DFT results

1. single gas-phase pair of neutral O and Pt atoms, lowest electronic state found, head-on collision, by centre-of-mass energy: scalar-relativistic CCSD(T) (remark: not checked against measurements; lacks spin-orbit coupling, which matters here) apsis of the collision at 1 eV 1.382 angstrom, apsis of the collision at 3 eV 1.339 angstrom, apsis of the collision at 10 eV 1.241 angstrom, apsis of the collision at 30 eV 1.094 angstrom, apsis of the collision at 100 eV 0.885 angstrom
2. methylated a-SiO2 representing SiOCH, with surface densities of 2.8 nm⁻² for Si-CH3 and 1.4 nm⁻² for OH, reaction O-H* + Ru(EtCp)(dmpd) → O-Ru(EtCp)* + Hdmpd (Ru(EtCp)(dmpd) = (2,4-dimethylpentadienyl)(ethylcyclopentadienyl)ruthenium), 1.45 nm² cell: r2SCAN+rVV10 (remark: not checked against measurements; one patch of a glass that a learned potential made; the slab may have a lower form) energy of the adsorbed products relative to the separated reactants -0.64 eV, reaction energy between isolated reactants and isolated products 1.22 eV, byproduct desorption energy, E_des 1.86 eV
3. single gas-phase pair of neutral N and Nb atoms, lowest electronic state found, the interaction energy over the bare nuclei's repulsion: scalar-relativistic r2SCAN (remark: not checked against measurements) screening function at an interatomic distance of 0.15 Å 0.344, screening function at an interatomic distance of 0.2 Å 0.269, screening function at an interatomic distance of 0.25 Å 0.216, screening function at an interatomic distance of 0.3 Å 0.170, screening function at an interatomic distance of 0.35 Å 0.135, screening function at an interatomic distance of 0.4 Å 0.109
4. nickel monoaluminide (NiAl) [Pm-3m, No. 221], free-standing 1.73 nm thick (111) film, 21 atomic layers, both faces Al-terminated, 300 K, current along [10-1]: PBEsol on rescaled r2SCAN geometries (remark: not checked against measurements) Sharvin conductance per unit width 16.1 G₀/nm, ballistic conductance normalised to cross-sectional area 0.721 ×10¹⁵ S/m², bulk-normalized ballistic conductance per area 0.699, conductivity normalised by its bulk value at the same constant τ 0.601
5. aqueous [Ru(HO2)3(H2O)3], octahedral, doublet, ligand bound by 3 O, protonated at O ×3; ligand, in any protonation state: peroxide: ωB97M-V/SMD//B3LYP-D4 with 12 explicit outer waters combined IAO charge of all outer-sphere H2O molecules 0.01 e
6. GaP [F-43m], In on Ga's site at the antiphase boundary on (110), after sliding sideways from the ideal structure, charge 0: HSE06 on r2SCAN geometries (VASP) (remark: not checked against measurements; the reference site may not be converged) ΔE_seg (site adjacent to the fault plane, nearest position, negative = segregation favored) 0.033 eV, E_seg at the most stable site near the fault, negative for binding -0.084 eV
7. gas-phase ion-pair dissociation e⁻ + NiCl(OH) → Ni(OH)⁺ + Cl⁻ + e⁻: CCSD(T)//ωB97X-D3(BJ) (remark: not checked against measurements) thermodynamic energy threshold E_thr at 0 K 9.11 eV
8. splitting of adsorbed SiHBr into adsorbed SiBr and one hydrogen adatom on the silicon-terminated (10-11) plane of hexagonal MoSi2: rev-vdW-DF2 (remark: this method missed its lab check) barrier height from the adsorbed reactant to the transition state 0.05 eV
9. Si on C's site near the interface of SiO2 on the polar faces of 4H-SiC, 3.8 Å into the 4H-SiC from interface 1, the Si face, (0001), of 4H-SiC against SiO2, at a site bonded to 4 Si: HSE06 (remark: one site in one model) total spin moment in charge state +2 2 μ_B, shortest interatomic distance from the Si atom to a bonded neighbor, Si, charge state +2 2.21 angstrom, intrinsic atomic orbital (IAO) partial charge of Si in charge state +2 0.02 e, peak single-atom spin from Hirshfeld population analysis, on Si, in the +2 charge state 0.44 μ_B
10. 2H-tungsten disulfide [P63/mmc, No. 194], I on the S site (I_S): r2SCAN+rVV10 with HSE06 band edges (remark: this method missed its lab check) donor level (+1/0) above Ev 1.18 eV, donor level (+1/0) below Ec 0.41 eV
11. polar o-phase (Pca21) HfO2 (111) film with 3 layers of metal ions and vacuum on both sides, polar axis c, with 4 H2O taken up on each face per 45 Å² cell: r2SCAN+rVV10 (remark: not checked against measurements; some molecules are loosely bound and turn easily; sensitive to the arrangement of H; the k-mesh can miss a band edge) depth of the bulk conduction band minimum below the vacuum level of the positive polar face 0.54 eV, χ (bulk CBM, P⁻ surface) 3.00 eV
12. pristine Mo(110), reaction MoCp2H2 → MoH(C5H5)2* + H* (MoCp2H2 = bis(cyclopentadienyl)dihydridomolybdenum), 1.12 nm² cell: r2SCAN+rVV10 (remark: this method missed its lab check on barriers; a lower path may exist; the adsorbed molecule has a nearly broken bond; the saddle may be that of another motion) activation barrier relative to the adsorbed state 0.33 eV